Calculated properties

Within HISS, a Sc4Rh2CoPd(10-10) slab (space group R-3m) (3.9 Å film) is found to have a calculated electronic band gap of 0.00 eV.

Within PBEsol, a Zn-for-Nb substitution (Zn_Nb) in monoclinic wolframite ScNbO4 (1 in 4) is found to have a total spin moment per cell of 3 Bohr magnetons and a largest on-site spin moment of 0.511 Bohr magnetons.

a NbCrTe5(100) slab (space group P21/m) (8.8 Å film) was studied in LDA, where its work function φ equals 5.02 eV.

La4AsTe3 (space group Cmmm) was studied in HSE12, where its electronic DOS in a window of about ±0.4 eV centered on the Fermi energy equals 0.391 states/eV per atom.